First-principles data

Mg_4 supported on Si(100)(2×1)-H, two H per dimer (one on each dimer atom), minimum-energy configuration found, non-reacted with the surface | DFT-PBEsol (remark: the same calculation in r2SCAN+rVV10 missed its lab check; the intact adatom is only metastable; rests on an intact structure that is metastable against reacting with the surface) | Eb = [n E_adatom/slab − E_cluster/slab − (n − 1) E_slab]/n 0.31 eV | detachment energy of one atom to an isolated adatom 0.55 eV